- amorphous carbon-doped silicon oxide (SiCOH) with a methyl/Si molar ratio of two thirds (represented by Si$_{27}$C$_{18}$O$_{45}$H$_{54}$), one NO molecule: rev-vdW-DF2 on r²SCAN+rVV10 geometries (remark: not checked against measurements; the glass is a bond-switching model; the search can miss sites where the gas takes an electron or reacts; in some cells a structure isn't fully relaxed) E$_{sol}$ (most stable site, vs. free gas, < 0 if bound, median of 5 cells) -0.26 eV
- compacted SiO$_2$ glass, one H2 molecule: rev-vdW-DF2 on r²SCAN+rVV10 geometries (remark: not checked against measurements; the glass is a bond-switching model) E$_{sol}$ (most stable site, vs. free gas, < 0 if bound, median of 5 cells) -0.08 eV